CH$_{2}$ adsorbed on silicon-terminated RhSi(011) with the MnP structure (lattice axes b < a < c) and a precoverage of 15.2 Si per nm², slab cell with a surface area of 1.58 nm² by rev-vdW-DF2 (remark: an adsorbed state may be short-lived) → shortest bond from adsorbate C to surface Si 1.91 Å, C-H bond length within the adsorbate 1.10 Å
Si$_{3}$Ti$_{5}$ (space group P6$_{3}$/mcm, No. 193), He bound to the Si vacancy, 2-fold Ti-coordinated He, E$_{f}$(V_Si) included, relative to He(g) and removed Si in its elemental phase by r²SCAN (remark: not checked against measurements) → solution energy (without zero-point energy) 5.39 eV, solution energy (with zero-point energy) 5.47 eV
SiCl$_{2}$N(CH$_{3}$)$_{2}$ on the Sc/Si-terminated ScSi(010) surface (c < a < b setting) by rev-vdW-DF2 (remark: some starts fell apart, so it may be short-lived) → shortest bond from adsorbate N to surface Sc 2.35 Å, shortest bond from adsorbate Si to surface Sc 2.73 Å, shortest bond from adsorbate Si to surface Si 2.91 Å, shortest bond from adsorbate Cl to surface Sc 2.75 Å, longest C-N bond length within the adsorbate 1.49 Å, N-Si bond length within the adsorbate 1.86 Å
Al$_{3}$Ni$_{2}$ (space group P$\bar{3}$m1, No. 164), Mg diffusion via vacancies, Al sublattice, paired with V_Al, rich limits at the elemental references or the onset of spontaneous vacancy formation, other compounds not considered by optB86b-vdW on r²SCAN geometries (remark: the same calculation in r2SCAN missed its lab check; an upper bound; diffusion in real samples may be far faster) → activation energy of diffusion with equilibrium vacancies (Ni-rich) 2.51 eV, activation energy of diffusion with equilibrium vacancies (Al-rich) 3.54 eV
gaseous RuCl(CO)3, name: tricarbonylchlororuthenium by binary-encounter-Bethe (BEB) theory on G0W0 levels//ωB97X-D3(BJ) (remark: not checked against measurements) → electron-impact ionization rate coefficient (Maxwellian electrons, kT = 2 eV) 5.5e-16 m³/s, electron-impact ionization rate coefficient (Maxwellian electrons, kT = 3 eV) 4.1e-15 m³/s, electron-impact ionization rate coefficient (Maxwellian electrons, kT = 5 eV) 2.5e-14 m³/s, electron-impact ionization rate coefficient (Maxwellian electrons, kT = 10 eV) 1.2e-13 m³/s
SiF-Si bond at a vertex of a ten-atom silicon cage with H caps, as on Si(111), under aqueous H$_{2}$O$_{2}$/HF oxidation, microsolvated by 3 additional waters, 1 M etchant with its components preassociated, oxidation via a stepwise route by r²SCAN-D4/SMD//B3LYP-D4 (remark: this method missed its lab check; a structure keeps a stray imaginary mode) → Gibbs energy of the intermediate relative to the separated reactants (adduct, 25 °C) 53.2 kJ/mol
hexagonal GaN, Fe–Li complex (Fe$_{\mathrm{Ga}}$–Li$_{\mathrm{Ga}}$), charge 0, spin 5/2, about C1 symmetry, nucleus: Li with 4 N at 1.93 to 2.30 Å, part of the defect, 3.17 Å from the atom with the most spin by DD-PBE0 on HSE06 geometries (remark: the ground state is unsure; may be spin-contaminated) → isotropic ⁷Li hyperfine coupling a -0.65 MHz, axial ⁷Li hyperfine coupling b (A∥ = a + 2b) -0.69 MHz, net spin on the atom (in its Voronoi cell) 0.017 electrons
zinc-blende CdTe, vacancy–H complex (V$_{\mathrm{Te}}$–H$_{\mathrm{i}}$), ground-state structure at each charge state q by HSE06 (remark: not checked against measurements) → relaxation volume (charge +1, Fermi level at the valence band top) 0.5 Å³, relaxation volume (charge +1, Fermi level at the conduction band bottom) 14.2 Å³, slope of the formation energy with tensile biaxial strain in the (001) plane (charge +1, Fermi level at the valence band top, minimum over orientations) -21 meV/%, slope of the formation energy with tensile biaxial strain in the (001) plane (charge +1, Fermi level at the valence band top, maximum over orientations) 39 meV/%, slope of the formation energy with tensile strain under uniaxial stress along [110] (charge +1, Fermi level at the valence band top, minimum over orientations) -15 meV/%, slope of the formation energy with tensile strain under uniaxial stress along [110] (charge +1, Fermi level at the valence band top, maximum over orientations) 54 meV/%
Zr(C2H4)Br3 adsorbed on Al-terminated D023-ZrAl3(110) by optB88-vdW//rev-vdW-DF2 (remark: the same calculation in rev-vdW-DF2 missed its lab check) → formation energy (against Zr(s), HBr(g), CH4(g) and H2(g)) -5.24 eV
HfSi$_{2}$ (space group Cmcm, No. 63), C49 structure, axes c < a < b, in shear on (010) along [001], other stresses relaxed by r²SCAN → strain normal to the plane (at 1.4% shear strain) 0.0 %, strain normal to the plane (at 3.5% shear strain) 0.1 %, strain normal to the plane (at 7% shear strain) 0.4 %, strain normal to the plane (at 10.5% shear strain) 0.9 %, strain normal to the plane (at 14% shear strain) 1.7 %, strain normal to the plane (at 17.5% shear strain) 2.6 %
normal Ge–Ge bond carrying an added H atom close to the Ge(001)/GeO$_{2}$ interface, 1.1 Å from interface 1 on the Ge side by HISS (remark: one site in one model; the passivant doesn't stay bonded at the defect; the defect moves or rebonds away from this site; includes a wider rearrangement of the stack; not checked against measurements) → passivation reaction energy (negative if exothermic) exchanging atoms with H2 molecules (Fermi level at mid-gap of Ge) 0.06 eV
monoclinic HfO$_{2}$ (space group P2$_{1}$/c, No. 14), S–Zr complex (S$_{\mathrm{O}}$–Zr$_{\mathrm{Hf}}$), charge -1, spin 1/2, on the O site with 3 Hf at a mean 2.08 Å, about C1 symmetry, nucleus: Hf with 7 O at 2.05 to 2.26 Å, 5.6 Å from the atom with the most spin by HSE06 (remark: hardly checked against measurements for such a metal; the isotropic part lacks core polarization) → isotropic ¹⁷⁷Hf hyperfine coupling a 6.50 MHz, axial ¹⁷⁷Hf hyperfine coupling b (A∥ = a + 2b) -0.16 MHz
H$_{3}$O⁺-promoted hydrolysis of the Si–H bond of Si(OH)$_{3}$-H in aqueous acid, with 3 extra explicit water molecules and 1 M etchant, via an associative route by r²SCAN-D4/SMD//B3LYP-D4 (remark: this method missed its lab check; the change with temperature is unreliable; probably too high, as the hydronium must stay beside the bond) → log10 of the Eyring rate per bond in s⁻¹ (80 °C, 1 mol/L of etchant) -3.4, log10 of the Eyring rate per bond in s⁻¹ (160 °C, 1 mol/L of etchant) -2.2
bixbyite In$_{2}$O$_{3}$, C–F complex (C$_{\mathrm{O}}$–F$_{\mathrm{O}}$), charge 0, spin 1/2, about C1 symmetry, nucleus: O with 4 In at 2.13 to 2.22 Å, 3.42 Å from the atom with the most spin by PBEsol on HSE06 geometries (remark: this charge is never the stable one) → isotropic ¹⁷O hyperfine coupling a -8.46 MHz, axial ¹⁷O hyperfine coupling b (A∥ = a + 2b) -5.86 MHz, quadrupole coupling eQVzz/h of ¹⁷O 1.28 MHz, net spin on the atom (in its Voronoi cell) 0.037 electrons
gaseous MgCp(vinyl), name: (cyclopentadienyl)(vinyl)magnesium by ωB97M-V without VV10//ωB97X-D3(BJ) (remark: not checked against measurements) → mean static electronic polarizability 15.1 Å³
pristine tungsten (110) substrate, C atom (bonded to 3 H and C; 2.8 Å above the adsorbate-free surface's top heavy atom) of intact adsorbed ZnEt2, adsorption density 0.88 nm⁻² by PBEsol ΔSCF on r²SCAN+rVV10 geometries (remark: not checked against measurements; at best metastable, as a reacted form is lower) → core-level C 1s binding-energy shift (relative to C bonded to 3 H and C in gaseous ZnEt2, after adding the adsorbate-free surface's work function) -1.11 eV